With PBEsol, we obtain for CsBr (Pm$\bar{3}$m, cubic) (on the lattice of TlBr) an orientationally averaged effective hole mass (harmonic average) of 0.701 mₑ. Calculations on C$_{6}$H$_{17}$SbN$_{2}$O$_{5}$ (P$\bar{1}$, triclinic) with rVV10 yield a B$_{0}$ of 16 GPa. With AM05, we obtain for Zr$_{2}$RuN (Immm, orthorhombic) a calculated VBM–CBM gap of 0.00 eV. With r2SCAN, we obtain for Sc3Hf2TiIr6 (Cmmm) a cell volume per atom of 16.7 Å³/atom. Calculations on CoFe$_{4}$Mn$_{3}$ (P2/m, monoclinic) (at 5 GPa) with PBEsol yield a d$_{max}$ from Co to its first coordination shell of 2.415 Å and a relative change in volume ΔV/V$_{0}$ of -2.080 %. With PBEsol, we obtain for NiPdF$_{6}$ (R$\bar{3}$, rhombohedral) (spins 90° spiral) a mean nearest-neighbour (NN) spacing of 1.933 Å. Calculations on Ir$_{2}$MnTa (P4/mmm, tetragonal) (spins up-up-down) with PBEsol (remark: doubtful) yield an energy relative to the ferromagnetically initialized state of 32.12 meV per Mn atom. Calculations on ZnPt$_{2}$Fe (Pmmm, orthorhombic) (spins up-up-down) with LDA yield a density of states within about 0.4 eV of the Fermi energy of 0.870 states/eV per atom, a spin polarisation in the vicinity of the Fermi level of -10.88 %, a highest spin magnetic moment among all atomic sites of 2.943 μ_B and an energy relative to the FM-initialized state of 98.04 meV per Fe atom. Calculations on Zn$_{2}$Pb$_{3}$S$_{2}$Te$_{3}$ (Imm2, orthorhombic) (on the lattice of Cd3Zn2S2Te3) with r2SCAN yield a calculated minimum direct band gap of 0.287 eV. Calculations on Zr$_{3}$Se$_{2}$Te$_{4}$ (P$\bar{3}$m1, trigonal) (-2.25% biaxial strain in the (0001) plane) with r2SCAN+rVV10 yield a density of states within about 0.2 eV of the Fermi energy of 0.260 states/eV per atom and a mean in-plane normal stress in the tension-positive convention of -2.132 GPa. Calculations on GaAgTi (P6$_{3}$/mmc, hexagonal) (+1% biaxial strain in the (0001) plane) with SevenNet-0 (machine-learned potential) yield a cell volume per atom of 17.0 Å³/atom. With HSE06, we obtain for Ti2FePdSb2 (I-42d) (at 10 GPa) a calculated minimum direct band gap of 1.442 eV.